Calculated properties

According to r2SCAN+rVV10//rev-vdW-DF2, the reaction HCOO* → CO2* + H* on Rh(100) (remark: not checked against measurements) has a ΔEr (each adsorbed species calculated separately) of -0.16 eV.
At the r2SCAN+rVV10//rev-vdW-DF2 level, AlH(CH3)2Cl* + Cu* → AlH(CH3)Cl* + Cu(CH3)* on θ-CuAl2(101) with mixed Al/Cu termination (remark: this method puts whole depositions too far uphill; a bond is so stretched that an adsorbate may be little more than its pieces) shows a ΔEr (each adsorbed species calculated separately) of 0.29 eV.
According to optB88-vdW//rev-vdW-DF2, the reaction H2* → 2 H* on Ru(0001) precovered with 1.9 Me-amd per nm² (1.59 nm² cell, Me-amd: N,N'-dimethylacetamidinate) (remark: not checked against measurements) has a ΔEr (each adsorbed species calculated separately) of -0.73 eV.
At the optB88-vdW//rev-vdW-DF2 level, acac(ads) + HI(ads) → Hacac(ads) + I(ads) on Cu(111) (Hacac: acetylacetone (enol), acac: acetylacetonate) (remark: not checked against measurements) shows a ΔEr (each adsorbed species calculated separately) of -1.64 eV.
At the r2SCAN+rVV10 level, the reaction Zn-O-H* + TiCl4 → Zn-O-TiCl3* + HCl (next cycle's ligand exchange; following O-H* + ZnMe2 → O-ZnMe* + CH4 and then O-ZnMe* + H2O → O-Zn(OH)* + CH4; the grafted Zn is bonded to one O and one OH of the surface) on α-cristobalite SiO2(101) with 4.9 single silanols per nm² (1.63 nm² cell) (remark: not checked against measurements) shows an energy of the separated products relative to the separated reactants for the best site identified of -0.64 eV.
According to r2SCAN+rVV10//rev-vdW-DF2, the reaction Al(N(CH3)2)2(acac)* → Al(N(CH3)2)(acac)* + N(CH3)2* on Al-terminated Ni2Al3(10-11) (acac: acetylacetonate) (remark: this method puts whole depositions too far uphill) has a ΔEr (each adsorbed species calculated separately) of -0.30 eV.
According to rev-vdW-DF2//r2SCAN+rVV10, the reaction I* + H* → HI(g) (recombinative desorption) at the two atoms of one dimer (Si-I and Ge-H) on otherwise H-terminated Si(001)-(2×1) (2.36 nm² surface cell) (remark: not checked against measurements) has a reaction energy to the separated products of 2.48 eV, an energy change of reaction up to the adsorbed products of 2.03 eV and a desorption energy of the gas-phase product of 0.46 eV.
At the r2SCAN+rVV10//rev-vdW-DF2 level, the reaction WOF4* + Si* → WOF3* + SiF* on Si-terminated tetragonal WSi2(112) precovered with 12.9 O per nm² (surface cell area 1.24 nm²) (remark: this method puts whole depositions too far uphill; the surface itself rearranges; it may split as it lands; the layer rearranges into a higher form than its reference, and a lower one may exist; may include a further rebuilding of the surface) shows a ΔEr (each adsorbed species calculated separately) of -1.01 eV.
At the optB88-vdW//rev-vdW-DF2 level, the elementary step HfH(NH2)Cl* → HfH(NH2)* + Cl* at the Hf/N-terminated (100) surface of HfN (remark: this method puts whole depositions too far uphill) shows a ΔEr (each adsorbed species calculated separately) of 0.34 eV.
According to rev-vdW-DF2, N2(ads) → 2 N(ads) on Ir(211) covered with 9.1 NH nm⁻² (surface cell area 1.09 nm²) (remark: not checked against measurements; the layer rearranges into a higher form than its reference, and a lower one may exist) has a ΔEr (each adsorbed species calculated separately) of 1.56 eV.
At the r2SCAN+rVV10 level, the reaction Ge-Se + HCl → Ge-Cl + H-Se of one molecule with one Ge-Se bond in amorphous-phase GeSe2 (minimum from a search over such bonds) (remark: this method missed its lab check on reaction energies; a learned potential made the glass) shows a product-state energy with the free molecule plus empty glass as the zero of energy (negative = more stable) of -0.33 eV.
At the RPBE//rev-vdW-DF2 level, the reaction Al(N(CH3)2)* + H* → Al* + HN(CH3)2* on Al/Cu-terminated η2-CuAl(001) (axes b < c < a) (remark: this method puts whole depositions too far uphill) shows a ΔEr (each adsorbed species calculated separately) of 0.04 eV.
According to HSE06-D3(BJ)//r2SCAN+rVV10, the reaction In(CH3)3(g) + H* → In(CH3)2* + CH4(g) (exchange with a surface group; the molecule's C atom bonds to the surface group's H atom, and the rest of the molecule stays on the surface) at a surface In atom on H/InN(0001) (three out of four top-layer atoms carry H, 1.30 nm² simulation cell) (remark: not checked against measurements; a carrier lies partly on the slab's underside; its electronic state is in doubt; other bonds change too; the product isn't quite the equation's) has an energy change on going from the separated reactants to the separated products of -1.70 eV, a reaction energy ΔE, separated reactants → adsorbed products (before desorption) of -1.92 eV and a desorption energy of the gas-phase product of 0.22 eV.
At the r2SCAN+rVV10 level, the etch step *OH + *OH → *O + H2O(g) (H2O forming from OH and a neighbouring OH; once the site has reacted with 2 HBr) on pristine (111) facet of bixbyite-phase Y2O3 (1.94 nm² surface cell) (remark: not checked against measurements; the initial surface may have a lower form) shows a reaction energy to separated products of 3.55 eV and a reaction energy, products adsorbed (before desorption) of 2.13 eV.
At the RPBE//rev-vdW-DF2 level, SiH3CH3* → SiH2CH3* + H* on O-precovered, Si-terminated tetragonal MoSi2(112) (12.1 O/nm²) (surface cell area 1.24 nm²) (remark: not checked against measurements; the surface itself rearranges; the layer has a lower arrangement that the search missed; may include a further rebuilding of the surface) shows a ΔEr (each adsorbed species calculated separately) of 0.10 eV.
According to optB88-vdW//rev-vdW-DF2, the reaction Ni(tmeda)(C2H5)Cl* + H* → Ni(tmeda)Cl* + C2H6* on Al-terminated NiAl(100) (tmeda: tetramethylethylenediamine) (remark: this method puts whole depositions too far uphill; a bond is so stretched that an adsorbate may be little more than its pieces; a pose with a barely broken bond is lower) has a ΔEr (each adsorbed species calculated separately) of -1.89 eV.
According to rev-vdW-DF2, the dissociation of adsorbed BH3 into adsorbed BH2 and H on O-precovered Mo(110) (10.7 O atoms per nm²) (surface cell area 1.12 nm²) (remark: not checked against measurements; the layer rearranges into a higher form than its reference, and a lower one may exist; the layer rearranges into a lower form than its reference; the layer has a lower arrangement that the search missed) has a ΔEr (each adsorbed species calculated separately) of -0.17 eV.
At the optB88-vdW//rev-vdW-DF2 level, CH3CH(CH3)NCH* dissociation to CH3C(CH3)NCH* and H* on NiSi(010) with mixed Ni/Si termination (indexed with b < a < c) (remark: not checked against measurements) shows a ΔEr (each adsorbed species calculated separately) of 0.15 eV.
According to rev-vdW-DF2//r2SCAN+rVV10, the etch step *PdF + *F → PdF2(g) (the Pd is an adatom, and takes F from the terrace) on Pd(111) with 1.0 F/nm² on the terrace (1.05 nm² surface cell) (remark: not checked against measurements; its electronic state is in doubt; the open-shell product is less sure) has a reaction energy to the separated products of 2.27 eV and a desorption energy of the volatile product of 3.06 eV.
At the rev-vdW-DF2 level, Si(CH3)3(OC(CH3)(CHC(CH3)(O)))* → Si(CH3)2(OC(CH3)(CHC(CH3)(O)))* + CH3* on the Pt(111) surface (remark: not checked against measurements) shows a ΔEr (each adsorbed species calculated separately) of -1.11 eV.
According to HSE06-D3(BJ)//r2SCAN+rVV10, the etch step (*Ge)SiCl3 + H(g) → *Ge• + SiHCl3(g) (H• breaking the last Si-Ge back bond, from the Si side) on Ge(111), with one H on each top Ge atom (1.25 nm² cell) (remark: not checked against measurements) has an energy change of reaction, separated reactants to products after desorption of -0.71 eV, a reaction energy before product desorption, relative to the separated reactants of -1.20 eV and a desorption energy of the volatile product of 0.49 eV.
According to RPBE//r2SCAN+rVV10, the etch step (*Si)(*SiH)2SiH + Br2(g) → (*SiH)2SiHBr + *SiBr (Br2 breaking the Si-Si back bond) on Si(110) surface with each topmost Si atom bonded to one H atom (1.25 nm² surface cell) (remark: not checked against measurements) has a reaction energy from separated reactants to product of -0.65 eV.
According to rev-vdW-DF2, the reaction Ru(cyclo[C(CH2CH2)CHCHCHCH])(EtCp)* → Ru(EtCp)* + cyclo[C(CH2CH2)CHCHCHCH]* on Al/Ru-terminated RuAl(110) (remark: this method puts whole depositions too far uphill; an adsorbate's ring lies on the surface, and has nearly left its metal) has a ΔEr (each adsorbed species calculated separately) of -0.63 eV.
According to ωB97M-V//r2SCAN+rVV10, the etch step Cl2(g) → Cl (on 1 O and 1 Ti) + Cl (on 1 Ti), with the surface's Ti-O parted (Cl2 breaking its Cl-Cl bond) on anatase TiO2(001) without adsorbates (1.28 nm² surface cell) (remark: not checked against measurements; the surface is metastable, as it has a lower form) has a reaction energy from the separated reactants to the product of -1.10 eV.
According to r2SCAN+rVV10, the ligand transfer F* + SiBr(CH3)3 → Br* + SiF(CH3)3, which hands Br to a top Ga atom (originally bonded to 3 F and 2 O) on fluorinated β-Ga2O3(010) with 11.6×10¹⁴ F/cm² (1.37 nm² surface cell) (remark: not checked against measurements; the ligand ends on another atom; the surface is metastable, as it has a lower form) has a ΔE from the most strongly bound state found to the isolated products of 1.18 eV.
At the rev-vdW-DF2//r2SCAN+rVV10 level, the reaction CCTBA → CO* + C11H10Co2O5* (dissociative adsorption) on unpassivated TiN(100) surface (1.16 nm² surface cell) (remark: not checked against measurements) shows a reaction energy relative to the separated reactants of -2.07 eV and a best-site reaction energy, separated reactants to product (best of the sites found) of -2.44 eV.
According to r2SCAN+rVV10, the reaction Si-H + HBr → Si-Br + H2 of one molecule with one Si-H bond in Si52N56H16 supercell representing Si-rich amorphous SiN:H with 13 at% H (one site selected as typical, initial bond length 1.48 Å, attacked Si linked to 1 H and 3 N, leaving-group H to 1 Si) (remark: this method missed its lab check on reaction energies; the glass is a bond-switching model; the molecule splits at another bond first) has a ΔE_rxn (vs. free molecule + empty glass, by-product removed to the gas phase, negative = favourable) of -0.81 eV.
According to RPBE//rev-vdW-DF2, the reaction Ti(N(CH3)2)Cl2* → Ti(N(CH3)2)Cl* + Cl* on Si/Ti-terminated Ti5Si3(0001) (remark: this method puts whole depositions too far uphill; the program warned about an electronic state) has a ΔEr (each adsorbed species calculated separately) of -0.33 eV.
According to optB88-vdW//rev-vdW-DF2, the surface reaction SiH2Cl2* → SiHCl2* + H* over PtSi(011), Si-terminated, axes b < a < c, with a preadsorbed Si density of 15.8 per nm² (surface cell area 1.58 nm²) (remark: not checked against measurements; the surface itself rearranges; the layer rearranges into a higher form than its reference, and a lower one may exist; the layer rearranges into a lower form than its reference; an adsorbed state may be short-lived; the search may have missed a lower arrangement of the layer) has a ΔEr (each adsorbed species calculated separately) of -1.26 eV.
At the HSE06-D3(BJ)//r2SCAN+rVV10 level, the ligand transfer F* + CH3COCl → Cl* + CH3COF, which hands Cl to a top Zn atom (originally bonded to 4 F and 1 O) on fluorinated wurtzite ZnO(10-10), with 11.9 F per nm² (1.34 nm² cell) (remark: not checked against measurements; the surface is metastable, as it has a lower form) shows an energy change of reaction, separated reactants to products after desorption of -0.81 eV, a reaction energy before product desorption, relative to the separated reactants of -1.07 eV and a desorption energy of the volatile product of 0.27 eV.
According to rev-vdW-DF2, the reaction cyclo[C(CH3)(SiI)CHCHCHCH]* → (MeCp)* + SiI* on Sc/Si-terminated ScSi(010) (axes c < a < b) (remark: not checked against measurements) has a ΔEr (each adsorbed species calculated separately) of -3.13 eV.
At the r2SCAN+rVV10 level, the etch step XeF2(g) → 2 F (each on 1 Ru) + Xe (near the surface, with no covalent bond to it) (XeF2 breaking its Xe-F bond) on bare RuO2(110) (1.18 nm² cell) (remark: not checked against measurements; r2SCAN+rVV10's magnetism here may be an artefact) shows a reaction energy from the separated reactants to the product of -5.45 eV.